When TiSiC2 in Pmn21 is calculated with PET-OMAD-S (machine-learned potential) (remark: without LO-TO splitting), the maximum zone-center phonon frequency (no LO-TO splitting) is 743 1/cm.

We ran r2SCAN on LaCuO3 in Ama2 (remark: without LO-TO splitting) and found that its maximum zone-center phonon frequency (no LO-TO splitting) is 663 1/cm.

We ran SevenNet-l3i5 (machine-learned potential) on CaWO4 in I41/a (+3% uniaxial strain along [001]) (remark: without LO-TO splitting) and found that its maximum zone-center phonon frequency (no LO-TO splitting) is 852 1/cm. In the lab, unstrained CaWO4 (scheelite, I41/a) shows a highest zone-centre phonon of 912 cm⁻¹ (single crystal, Raman, Ag mode).

When CsCl-type YAl is calculated with vdW-DF-C09 (remark: without LO-TO splitting), the maximum zone-center phonon frequency (no LO-TO splitting) is 239 1/cm.